DFT results

Q: What does r2SCAN on HSE06 geometries give for a Si-for-Hf substitution neighboring a Si-for-Hf substitution in m-hafnium(IV) oxide (charge -1, spin 1/2, about C1 symmetry, nucleus: Si with 4 O at 1.66 to 1.72 Å, part of the defect, 3.97 Å from the atom with the most spin) (remark: this charge is never the stable one)?
A: The ∫(ρ↑ − ρ↓) dV over the atom's Voronoi cell is 0.002 electrons.

Task: estimate the r2SCAN+rVV10 result for the etch step *NH + HF(g) → F (on 1 Ga) + *NH-H (HF splitting its H-F bond) on GaN(10-10) facet whose top Ga atoms each carry one OH and whose top N atoms each carry one H (0.99 nm² slab model).
Answer: ΔZPE‡ (relative to the adsorbed state) -0.09 eV, ΔE_ZPE of the transition state vs. separated reactants -0.01 eV, zero-point vibrational energy (ZPVE) correction to the pre-reaction adsorption energy 0.08 eV and ZPE(product) − ZPE(separated reactants) 0.12 eV